{"formula": "Ti2NbSiC4(11-20) surface", "sg": "P3m1, #156", "case": "4.9-Å-thick slab", "xc": "r2SCAN+SOC", "work function [eV]": 3.85}
{"formula": "La2RuPt3As4", "sg": "P-4m2", "case": "neutral La-on-Pt antisite (4-fold site), 30-atom cell", "xc": "r²SCAN", "mean outward shift of the defect site's first shell of neighbours [Å]": 0.218, "largest shift of a host atom [Å]": 0.219}
{"formula": "TiCl3", "sg": "C2/c, #15", "case": "neutral Cl monovacancy (site 3 of 3), 32-site supercell", "xc": "r2SCAN+D3(BJ)", "mean outward shift of the defect site's first shell of neighbours [Å]": 0.291, "largest shift of a host atom [Å]": 0.391}
{"formula": "ZnCoRhTi(110) surface", "sg": "F-43m, #216", "case": "8.3-Å-thick slab", "xc": "PBEsol", "surface energy [J/m2]": 2.33}
{"formula": "Al3CoRhRu(11-20) surface", "sg": "P3m1, #156", "case": "4.1-Å-thick slab", "xc": "r²SCAN", "surface energy [J/m2]": 2.36}
{"formula": "Mo2Re2S7Se", "sg": "Pm", "case": "neutral Se interstitial, 24-atom cell", "xc": "rev-vdW-DF2", "remark": "doubtful: the cells may differ in a second way, such as a distortion that only some of them made, so their differences needn't come from the stated change", "density of states within about 0.4 eV of the Fermi level [states/eV per atom]": 0.354}
{"formula": "SrCaO4", "sg": "C2/m", "case": "(010) surface, 9.5 Å film", "xc": "r2SCAN+D4", "surface energy [J/m2]": 0.77}
{"formula": "Al8Ag7Ni", "sg": "Pm-3m, #221", "xc": "EAM (force field)", "highest zone-centre vibration of the computed cell [cm⁻¹]": 245.1}
{"formula": "PtFeHf2Sb2(110) surface", "sg": "I-42d, #122", "case": "4.4-Å-thick slab", "xc": "PBEsol", "mean distance to the nearest neighbour [Å]": 2.483, "distance between the film's outermost nuclei [Å]": 2.653, "shortest distance between two atoms [Å]": 2.303}
{"formula": "WTa2B2(100) surface", "sg": "P4/mbm, #127", "case": "18.2-Å-thick slab", "xc": "r²SCAN", "mean distance to the nearest neighbour [Å]": 2.197, "distance between the film's outermost nuclei [Å]": 17.07, "shortest distance between two atoms [Å]": 1.806}
{"formula": "Ni2Co3Si5", "sg": "P4/mmm, #123", "xc": "PET-OMat-S (machine-learned potential)", "bulk modulus [GPa]": 192}
{"formula": "YLiPo2", "sg": "R-3m, #166", "case": "neutral Y monovacancy, 28-atom cell, μi = μi(pure element)", "xc": "r²SCAN", "formation energy [eV]": 5.64}
{"formula": "Hf2ZrN", "sg": "Cmmm", "case": "(100) surface, 9.6 Å film", "xc": "PBEsol", "surface energy [J/m2]": 1.95}
{"formula": "PtTl2Cl5Br(100) surface", "sg": "I4mm, #107", "case": "6.9-Å-thick slab", "xc": "r²SCAN", "ionization potential [eV]": 7.15}
{"formula": "Ni3C", "sg": "P6322", "case": "(11-20) surface, 6.8 Å film", "xc": "PBEsol", "surface energy [J/m2]": 2.61}
{"formula": "MoTa3Si2", "sg": "Fmm2, #42", "xc": "HSE06", "calculated band gap [eV]": 0.00}